Calculated properties

With r2SCAN+rVV10 with HSE06 band edges, we obtain for a ZnSe (110)/CuGaO2 (01-12) junction a ΔE_v (ZnSe relative to CuGaO2) of 0.03 eV and a ΔE_c (ZnSe relative to CuGaO2) of -0.06 eV.
With HSE06 hybrid DFT, we obtain for a ZnSnAs2 (110)/CdSnAs2 (110) junction (remark: not checked against measurements) a ΔE_v (ZnSnAs2 relative to CdSnAs2) of 0.01 eV and a ΔE_c (ZnSnAs2 relative to CdSnAs2) of 0.48 eV.
With r2SCAN+rVV10 with HSE06 band edges, we obtain for a Ga4GeO8 (001)/AlInAs2 (100) [zincblende (110)] junction a ΔE_v (Ga4GeO8 relative to AlInAs2) of -3.26 eV and a ΔE_c (Ga4GeO8 relative to AlInAs2) of -0.41 eV.
With r2SCAN+rVV10 with HSE06 band edges, we obtain for Ima2 Sr2In2O5(100) on Pm-3m PbTiO3(110) a ΔE_v (Sr2In2O5 relative to PbTiO3) of 0.26 eV and a ΔE_c (Sr2In2O5 relative to PbTiO3) of -0.14 eV.